Task: estimate the r2SCAN meta-GGA result for Co2Al2Si (P-3m1).
Answer: real part of the dielectric function at 633 nm 1.8 and imaginary dielectric function ε_2(633 nm) 12

Task: estimate the r2SCAN meta-GGA result for Mo2Pt (I41/amd).
Answer: real part of the dielectric function at 633 nm -10 and imaginary dielectric function ε_2(633 nm) 32

Q: What does r2SCAN meta-GGA give for LaRuZn2 (C2/c)?
A: The real part of the dielectric function at 633 nm is -0.22 and the imaginary dielectric function ε_2(633 nm) is 26.

Task: estimate the r2SCAN meta-GGA result for ordered BaSn0.5Ge0.5 (Amm2).
Answer: real part of the dielectric function at 633 nm 10 and imaginary dielectric function ε_2(633 nm) 15

Task: estimate the r2SCAN meta-GGA result for Ta5Ru4Rh (P4/mmm).
Answer: real part of the dielectric function at 633 nm 8.4 and imaginary dielectric function ε_2(633 nm) 24

Q: What does r2SCAN meta-GGA give for WPd8 (I4/mmm)?
A: The real part of the dielectric function at 633 nm is -9.8 and the imaginary dielectric function ε_2(633 nm) is 37.

Q: What does r2SCAN meta-GGA give for Pd4Sn (Fdd2)?
A: The real part of the dielectric function at 633 nm is -6.4 and the imaginary dielectric function ε_2(633 nm) is 18.

Q: What does r2SCAN meta-GGA give for Ir3Zn7 (C2/m)?
A: The real part of the dielectric function at 633 nm is -4.4 and the imaginary dielectric function ε_2(633 nm) is 16.

Task: estimate the r2SCAN meta-GGA result for Mg2HfIn4 (Cmmm).
Answer: real part of the dielectric function at 633 nm -6.6 and imaginary dielectric function ε_2(633 nm) 21

Q: What does r2SCAN meta-GGA give for Ca2Zn15Ga2 (R-3m)?
A: The real part of the dielectric function at 633 nm is -10 and the imaginary dielectric function ε_2(633 nm) is 39.

Q: What does r2SCAN meta-GGA give for NbAuIn2 (P4/mmm)?
A: The real part of the dielectric function at 633 nm is 10 and the imaginary dielectric function ε_2(633 nm) is 16.

Task: estimate the r2SCAN meta-GGA result for MgPd6P (R-3).
Answer: real part of the dielectric function at 633 nm -4.8 and imaginary dielectric function ε_2(633 nm) 16